We ran Boltzmann equation in r²SCAN+rVV10 on KLiCdTe2 (I-4m2, tetragonal) (temperature: 300) and found that its isotropically averaged lattice contribution to the thermal conductivity at 300 K (vdW-corrected r2SCAN) is 0.93 W/mK, its worst-direction phonon thermal conductivity kph at 300 K (Boltzmann transport, r2SCAN) is 0.66 W/mK, its r2SCAN Boltzmann-transport lattice thermal conductivity anisotropy (highest/lowest direction) at 300 K is 1.60, its average relative linewidth ⟨Γ/ω⟩ at 300 K from the r2SCAN phonon Boltzmann equation is 5.00 % and its off-diagonal share of the lattice thermal conductivity at 300 K from r2SCAN Boltzmann transport is 7.00 %.

We ran Boltzmann equation in r²SCAN+rVV10 on ZnBeTe2 (I-42d, tetragonal) (temperature: 300) and found that its isotropically averaged lattice contribution to the thermal conductivity at 300 K (vdW-corrected r2SCAN) is 16.8 W/mK, its worst-direction phonon thermal conductivity kph at 300 K (Boltzmann transport, r2SCAN) is 15.94 W/mK, its r2SCAN Boltzmann-transport lattice thermal conductivity anisotropy (highest/lowest direction) at 300 K is 1.08, its average relative linewidth ⟨Γ/ω⟩ at 300 K from the r2SCAN phonon Boltzmann equation is 0.51 % and its off-diagonal share of the lattice thermal conductivity at 300 K from r2SCAN Boltzmann transport is 0.85 %.